compound, space group, system, theory, remark, softest optical mode frequency at q = 0 (negative if unstable) [cm⁻¹]
Ge2RuV5, "P-4m2, tetragonal", -, PBEsol, -, 149.4
CsIO3, "R3m, rhombohedral", (0001) in-plane biaxial strain of -2.4%, BLYP, -, 66.30
Ni4Zr3, "I4/mmm, tetragonal", -, PBEsol, -, 66.31
CdCu2Sc3, "P4/mmm, tetragonal", -, HSE06, -, 88.60
AsIn4NP2, "P3m1, trigonal", -, GFN1-xTB (tight binding), -, 20.26
In3Al5N7P, P3m1, -, PET-OMAD-S (machine-learned potential), -, 39.32
CaO3Zn2, "I-4m2, tetragonal", -, rigid-ion Morse (force field), -, 102.3
AuV8, "I4/mmm, tetragonal", -, MACE-MPA-0 (machine-learned potential), -, 92.57
O2Pu2S, "P-3m1, trigonal", "uniaxial ε_[0001] = +2.4%, ε⊥ = 0", optPBE-vdW, -, 74.69
FeGe4Sc2Sn2, "I4/mmm, tetragonal", -, PBEsol, -, 30.70
Hg3SeTe2, I-4m2, at 2 GPa, PET-OMat-S (machine-learned potential), -, 17.12
Au2GaTi, "P4/mmm, tetragonal", -, SevenNet-l3i5 (machine-learned potential), doubtful: it relaxed to a cell whose proportions differ from the given one's by over 8%, 42.59
LiO8Sb3, "C2/m, monoclinic", -, SevenNet-0 (machine-learned potential), -, 31.09
OsPdSc2, "P4/mmm, tetragonal", -, HSE06, -, 121.7
Cu2HfP2, "P-3m1, trigonal", (0001) in-plane biaxial strain of -1.5%, PBEsol, -, 122.8
CPSc3, "Cmcm, orthorhombic", -, HSE06, -, 137.2
AlIn2N7Sc4, "I4mm, tetragonal", -, MACE-MPA-0 (machine-learned potential), -, -198.7
CTi2Zr, "P6_3/mmc, hexagonal", -, HSE06, -, 32.07
VHfTaO6, P42nm, -, SevenNet-l3i5 (machine-learned potential), -, -36.59
ErPt4Si3Sr2, "P-4m2, tetragonal", -, PET-OMat-S (machine-learned potential), -, 41.58
Cd5Zn3Se6Te2, R3m, -, PET-MAD-S 1.6 (machine-learned potential), -, 17.78
CO2-III, -, (010) in-plane biaxial strain of +1.5%, r2SCAN+D3(BJ), -, 53.87
Ba2Pd6GaAs, R-3m, -, PBEsol, -, 36.95
BaCu4Sr2, "Immm, orthorhombic", -, PET-OMat-S (machine-learned potential), -, 58.47